Formula, Symmetry, Theory, Atomic volume [Å^3/atom]
Ba2Fe2Ge2N, C2/m, DFT (r2SCAN), 22.4
Lu2NCl3, C2/m, r²SCAN+rVV10, 21.1